We ran r²SCAN+rVV10 on the reaction Si-Si + H2O → Si-OH + H-Si of one molecule with one Si-Si bond in hydrogenated a-SiC containing 42 atom % H (Si40C44H60 supercell) (at one 2.31 Å bond picked as typical, with the attacked Si bonded to 1 H, 2 C and 1 Si, and the leaving Si to 2 C and 2 Si at angles of 103°, 113° and 114° to the bond, in the product) (remark: the glass is a bond-switching model) and found that its net atomic charge on the attacked Si (Bader) is 2.89 e, its AIM charge on the departing silicon atom is 2.22 e, its partial charge (Bader) on the molecule's O is -1.45 e and its net Bader charge on the transferring H is -0.69 e.
When the reaction Si-N + NH3 → Si-NH2 + H-N of one molecule with one Si-N bond in hydrogenated amorphous silicon carbonitride (SiCN:H) with 39% H (modelled as Si36N22C28H54) (at one 1.77 Å bond picked as typical, with the attacked Si bonded to 1 N and 3 C, and the leaving N to 3 Si at angles of 113° and 119° to the bond, with the molecule beside it, before it reacts) is calculated with r²SCAN+rVV10 (remark: the glass is a bond-switching model), the net atomic charge on the attacked Si (Bader) is 2.87 e, the AIM charge on the departing nitrogen atom is -2.33 e, the partial charge (Bader) on the molecule's N is -1.18 e and the net Bader charge on the transferring H is 0.41 e.
We ran r²SCAN+rVV10 on the reaction Si-O + HBr → Si-Br + H-O of one molecule with one Si-O bond in phosphosilicate glass with one P to eight Si (modelled as Si32P4O74) (at one 1.63 Å bond picked for a low product, with the attacked Si bonded to 4 O, and the leaving O to 2 Si at an angle of 137° to the bond, at the transition state) (remark: the glass is a bond-switching model) and found that its net atomic charge on the attacked Si (Bader) is 3.20 e, its AIM charge on the departing oxygen atom is -1.54 e, its partial charge (Bader) on the molecule's Br is -0.67 e and its net Bader charge on the transferring H is 0.66 e.
When the reaction Si-H + H2O → Si-OH + H2 of one molecule with one Si-H bond in a-SiN:H with 20 at.% H (Si44N62H26 model) (at one 1.48 Å bond picked for a low product, with the attacked Si bonded to 1 H and 3 N, and the leaving H to 1 Si, in the product) is calculated with r²SCAN+rVV10 (remark: the glass is a bond-switching model), the net atomic charge on the attacked Si (Bader) is 3.14 e and the partial charge (Bader) on the molecule's O is -1.49 e.
When the reaction Si-O + H2S → Si-SH + H-O of one molecule with one Si-O bond in SiO2 in the amorphous state (at one 1.64 Å bond picked for a low product, with the attacked Si bonded to 4 O, and the leaving O to 2 Si at an angle of 128° to the bond, at the transition state) is calculated with r²SCAN+rVV10 (remark: a learned potential made the glass), the net atomic charge on the attacked Si (Bader) is 3.15 e, the AIM charge on the departing oxygen atom is -1.53 e, the partial charge (Bader) on the molecule's S is -0.41 e and the net Bader charge on the transferring H is 0.40 e.
When the reaction Si-O + HCl → Si-Cl + H-O of one molecule with one Si-O bond in organosilicate glass (SiCOH) with one methyl group to three Si (modelled as Si30C10O55H30) (at one 1.63 Å bond picked for a low product, with the attacked Si bonded to 3 O and 1 C, and the leaving O to 2 Si at an angle of 151° to the bond, in the product) is calculated with r²SCAN+rVV10 (remark: the glass is a bond-switching model), the net atomic charge on the attacked Si (Bader) is 3.08 e, the AIM charge on the departing oxygen atom is -1.46 e, the partial charge (Bader) on the molecule's Cl is -0.77 e and the net Bader charge on the transferring H is 0.64 e.
When the reaction Si-F + H2O → Si-OH + HF of one molecule with one Si-F bond in amorphous silicon oxyfluoride (SiOF) whose F atomic fraction is 7% (represented by Si36F8O68) (at one 1.58 Å bond picked for a low transition state, with the attacked Si bonded to 1 F and 3 O, and the leaving F to 1 Si, before the molecule comes) is calculated with r²SCAN+rVV10 (remark: the glass is a bond-switching model), the net atomic charge on the attacked Si (Bader) is 3.27 e and the AIM charge on the departing fluorine atom is -0.84 e.
We ran r²SCAN+rVV10 on the reaction Si-N + HCl → Si-Cl + H-N of one molecule with one Si-N bond in amorphous SiOCN with 11 at.% H (Si40O40N18C10H14 model) (at one 1.72 Å bond picked for a low transition state, with the attacked Si bonded to 1 O and 3 N, and the leaving N to 1 H and 2 Si at angles of 116° and 116° to the bond, before the molecule comes) (remark: the glass is a bond-switching model) and found that its net atomic charge on the attacked Si (Bader) is 3.14 e and its AIM charge on the departing nitrogen atom is -2.00 e.
When the reaction Si-H + NH3 → Si-NH2 + H2 of one molecule with one Si-H bond in Si46N32C26H28 model of a-SiCN:H at 21 at% H (at one 1.47 Å bond picked as typical, with the attacked Si bonded to 1 H, 2 N and 1 C, and the leaving H to 1 Si, at the transition state) is calculated with r²SCAN+rVV10 (remark: the glass is a bond-switching model; other bonds change too; the highest of 2 saddles), the net atomic charge on the attacked Si (Bader) is 2.87 e, the AIM charge on the departing hydrogen atom is -0.68 e, the partial charge (Bader) on the molecule's N is -1.52 e and the net Bader charge on the transferring H is 0.47 e.
When the reaction Si-C + H2 → Si-H + H-C of one molecule with one Si-C bond in SiCO glass without hydrogen (carbon content 9 at.%, represented by Si42C10O64) (at one 1.98 Å bond picked for a low transition state and for a low product, with the attacked Si bonded to 3 O and 1 C, and the leaving C to 4 Si at angles of 108°, 108° and 120° to the bond, at the transition state) is calculated with r²SCAN+rVV10 (remark: the glass is a bond-switching model; other bonds change too), the net atomic charge on the attacked Si (Bader) is 3.14 e, the AIM charge on the departing carbon atom is -2.67 e, the Bader charge of the molecule's attacking hydrogen is 0.00 e and the net Bader charge on the transferring H is -0.12 e.
We ran r²SCAN+rVV10 on the reaction Si-O + H2 → Si-H + H-O of one molecule with one Si-O bond in porous OSG (SiCOH) network of composition Si27C18O45H54 with three Si atoms for every two methyl groups (in the pre-reactive complex for attack at Si in 4-fold O coordination, at a typical 1.61 Å bond to a leaving O that links 2 Si at an angle of 143°) (remark: the glass is a bond-switching model) and found that its net atomic charge on the attacked Si (Bader) is 3.27 e, its AIM charge on the departing oxygen atom is -1.64 e, its Bader charge of the molecule's attacking hydrogen is -0.02 e and its net Bader charge on the transferring H is 0.02 e.
When the reaction Si-N + NH3 → Si-NH2 + H-N of one molecule with one Si-N bond in amorphous Si4O5N2 (at one 1.81 Å bond picked for a low transition state, with the attacked Si bonded to 2 O and 2 N, and the leaving N to 3 Si at angles of 86° and 150° to the bond, at the transition state) is calculated with r²SCAN+rVV10 (remark: a learned potential made the glass), the net atomic charge on the attacked Si (Bader) is 3.19 e, the AIM charge on the departing nitrogen atom is -2.23 e, the partial charge (Bader) on the molecule's N is -1.49 e and the net Bader charge on the transferring H is 0.55 e.